DFT results

MnFe6Co4Al (space group P4/nmm) was studied in r2SCAN, where its V/N equals 12 Å³ per atom.
Within r2SCAN, the (111) facet of tetragonal Ta₃Si₂ (space group I-42m) is found to have a surface energy per unit area of 2.2 J/m2.
The (10-1) surface of Cu2ZnSiS4 (space group C2/m) was studied in r2SCAN+rVV10, where its surface energy per unit area equals 0.2 J/m2.
monoclinic Cu₁₆Cd₈Sn₇MoTe₂₄Se₈ (space group Cm) was studied in r2SCAN+rVV10, where its rigidity modulus equals 20 GPa and its modulus of elasticity in tension equals 54 GPa.
The (20-1) surface of Na2CrGe8Te11 (space group P1) was studied in r2SCAN, where its surface energy per unit area equals 0.2 J/m2.
cubic Mg₃Ni₂₀B₆ (space group Fm-3m) was studied in r2SCAN, where its computed E_gap equals 0.0 eV.
Within r2SCAN, cubic Cs₄SnF₃ (space group I-43m) is found to have a compression modulus of 19 GPa.
Within r2SCAN, monoclinic DyLuCu₂O₄ (space group P2/m) is found to have an energy separation between the highest and second-highest valence bands at the VBM k-point of 0.35 eV.
Within PET-MAD corrected by r2SCAN, by classical dynamics, body-centered cubic silver orthophosphate (element: Ag, temperature: 600, vacancies: 0) (remark: an upper limit) is found to have a base-10 logarithm of the tracer self-diffusion coefficient of silver at 600 K with no defects introduced (value or upper bound) of -8.20 log₁₀ of cm²/s and a base-10 logarithm of the silver ion conductivity (or its upper limit) in the pristine crystal at 600 K from molecular dynamics using a DFT-corrected interatomic potential of -2.74 S/cm.
The (0001) surface of MgF2 (space group P-3m1) was studied in r2SCAN+rVV10, where its surface energy per unit area equals 0.1 J/m2.
monoclinic NiCr₂Si₂O₈ (space group P2₁/c) was studied in r2SCAN+U, where its maximum on-site magnetic moment equals 2.42 μB, its magnetic polarization J equals 0.00 T and its ferromagnetic stabilization energy relative to the lowest competing magnetic order equals -21 meV per magnetic atom.
Within r2SCAN, monoclinic RbAgHfTe₂S (space group P2₁/m) is found to have a formation enthalpy of -1.1 eV/atom.
Within r2SCAN, hexagonal CaAuSb (space group P6₃mc) is found to have a net magnetic moment μ of 0.0 μB per atom.
Within r2SCAN+rVV10, Sc2CI2 (space group P321) (no spin) is found to have a formation enthalpy of -1.1 eV/atom.
Within r2SCAN, cubic Sc₁₂Co₆Ge (space group Im-3) is found to have a V/N of 19 Å³ per atom.
Within r2SCAN, the (011) facet of monoclinic Zn₂As₂O₇ (zinc pyroarsenate) (space group C2/c) (remark: perhaps lowered by a distortion) is found to have a surface energy per unit area of 0.7 J/m2.
YIr (space group Cmcm) was studied in r2SCAN, where its formation enthalpy equals -0.8 eV/atom. Experimentally, YIr (phase not stated) has a formation enthalpy of -132 kJ/mol (298 K, high temperature calorimetry).
The (001) surface of LiInHf2S6 (space group I41/amd) was studied in r2SCAN+rVV10, where its ionization potential (IP) equals 6.2 eV.
orthorhombic Cu₃Se₂S (space group Cmcm) was studied in r2SCAN, where its V/N equals 19 Å³ per atom.
Within HSE06, W3TeSe5 (space group Cmc21) is found to have a computed E_gap of 1.4 eV.
CaScNiGa3 (space group I-4m2) was studied in r2SCAN, where its compression modulus equals 68 GPa.
Within r2SCAN, the (001) surface of HfNbSi2SbSe (space group P4/nmm) is found to have a surface energy per unit area of 0.2 J/m2.
Within r2SCAN, Tl2TiO3 (space group P21) is found to have a V/N of 19 Å³ per atom.
Within r2SCAN+rVV10, Ta2MoSi6 (space group C222) is found to have a formation enthalpy of -0.5 eV/atom.